First-principles data

DFT (r2SCAN) predicts that PScSeZr in #160 has a color coordinate L* of 65, a CIELAB red-green coordinate a* of 7, a CIELAB yellow-blue coordinate b* of 1 and a C* value in CIELAB color space of 7.
DFT (r2SCAN) predicts that Mg3Pd2Ti in #227 has a formation energy from the elements of -0.50 eV atom⁻¹.